DFT results

crystal & system & theory & remark & result \\
\hline
metal-ferroelectric-metal stack of (001)-oriented P4mm BaTiO3 and Cr(001) electrodes at zero bias & 17 cation planes thick, ending in BaO, bcc Cr strained to fit the film, started as one domain, polarity named as it started, at the interface that the polarization points toward & r2SCAN+rVV10 & not checked against measurements; the film split into two opposed domains, so its polarization and field are only means & N_contacts/A for O(film)–Cr(electrode) 6.4 per nm²; shortest contact distance between film O and electrode Cr atoms 1.75 Å; average contact length d_avg from oxygen in the film to chromium in the electrode 1.75 Å; N_contacts/A for Ba(film)–Cr(electrode) 31.8 per nm²; shortest contact distance between film Ba and electrode Cr atoms 2.75 Å; average contact length d_avg from barium in the film to chromium in the electrode 3.48 Å \\
metal-ferroelectric-metal stack of (001)-oriented P4mm PbZr0.5Ti0.5O3 and Cr(001) electrodes at zero bias & 17 cation planes thick, ending in (Zr,Ti)O2, ordered alloy, bcc Cr strained to fit the film, abrupt single-domain model, at the interface that the polarization points toward & r2SCAN+rVV10 & not checked against measurements & N_contacts/A for O(film)–Cr(electrode) 12.6 per nm²; shortest contact distance between film O and electrode Cr atoms 2.01 Å; average contact length d_avg from oxygen in the film to chromium in the electrode 2.01 Å; N_contacts/A for Ti(film)–Cr(electrode) 15.7 per nm²; shortest contact distance between film Ti and electrode Cr atoms 2.61 Å; average contact length d_avg from titanium in the film to chromium in the electrode 2.70 Å \\